DFT results

Calculations on a sheet of InGa3Se3S in Pm (2 layers) with rVV10 yield an effective mass of electrons of 0.15 mₑ.
Calculations on HfZrTiPtS8 in P2/m with r²SCAN+D3(BJ) (remark: doubtful) yield an effective mass of electrons of 0.72 mₑ.
With r²SCAN+D3(BJ), we obtain for Mg2HgO3 in C2/m an effective mass of electrons of 0.21 mₑ.
With r2SCAN, we obtain for LiPoO2Br in P2_1/m an effective mass of electrons of 1.02 mₑ.
With PBEsol, we obtain for MgCd3Zn2Se6 in Cm an effective mass of electrons of 0.09 mₑ.
With rev-vdW-DF2, we obtain for a sheet of Tl2O in R-3m (4 layers) an effective mass of electrons of 0.43 mₑ.
With r2SCAN, we obtain for Cu4Si2Se5S in Cm an effective mass of electrons of 0.16 mₑ.
Calculations on CdAl4As4S in Cm with r2SCAN (remark: doubtful) yield an effective mass of electrons of 0.34 mₑ.
Calculations on CaMo2O6 in C2/m with mBEEF (remark: doubtful) yield an effective mass of electrons of 1.29 mₑ.
With r2SCAN, we obtain for BaEuH2Cl2 in Imma an effective mass of electrons of 0.59 mₑ.
With HSEsol, we obtain for a sheet of Sn2PtSe6 in R-3 (2 layers) an effective mass of electrons of 0.66 mₑ.
Calculations on a sheet of WMo4S10 in Cm (1 layer) with HSE12 yield an effective mass of electrons of 0.35 mₑ.
Calculations on an ultrathin sheet of AgNCO in P2_1/m (1L) with r²SCAN+D3(BJ) yield an effective mass of electrons of 0.61 mₑ.
Calculations on an ultrathin sheet of AuGaBrI3 in P1 (2-layer slab) with LDA yield an effective mass of electrons of 1.98 mₑ.
Calculations on an ultrathin sheet of InGaSe2 in Pmma (1L) with r²SCAN+D4 yield an effective mass of electrons of 0.18 mₑ.
With r2SCAN, we obtain for Al2TeSe4 in I4/m an effective mass of electrons of 0.72 mₑ.
With TASK, we obtain for Tl2SeI4 in I4/mmm an effective mass of electrons of 0.64 mₑ.
With PBEsol+D3, we obtain for Ag2TeI6 in R-3 (remark: doubtful) an effective mass of electrons of 0.84 mₑ.
With PBEsol, we obtain for BaSr2CaZr2Ti2O12 in R3m an effective mass of electrons of 0.90 mₑ.
With PBEsol+D3, we obtain for K6ZnCdH10 in I-42m an effective mass of electrons of 0.54 mₑ.
With PBEsol, we obtain for Cs3RbLi4Si2O8 in P1 an effective mass of electrons of 0.44 mₑ.
Calculations on AuAlS2 in P2/c with HSE03 yield an effective mass of electrons of 0.28 mₑ.
With rev-vdW-DF2, we obtain for niobium oxide dibromide in P-1 an effective mass of electrons of 0.83 mₑ.
With TPSS, we obtain for CoRhAs2P2 in Pc an effective mass of electrons of 0.57 mₑ.
With SOGGA, we obtain for Cd3HgZnS5 in R3m an effective mass of electrons of 0.08 mₑ.
With HSE06, we obtain for CaMg3F8 in Pm-3m an effective mass of electrons of 0.51 mₑ.
Calculations on CsCrTe2 in R-3m with MS0 yield an effective mass of electrons of 0.38 mₑ.
With PBEsol, we obtain for NaLi3C2O6 in P-3m1 an effective mass of electrons of 0.82 mₑ.
Calculations on K3NaO2 in P-3m1 with PBEsol yield an effective mass of electrons of 0.35 mₑ.
With r²SCAN+D3(BJ)-ATM, we obtain for SrZn2F6 in P-31m an effective mass of electrons of 0.53 mₑ.
Calculations on Ca4Zn2Cd2AsP3 in Pm with r2SCAN yield an effective mass of electrons of 0.36 mₑ.
Calculations on Ba3SrO8 in Immm with PBEsol+D3 yield an effective mass of electrons of 0.58 mₑ.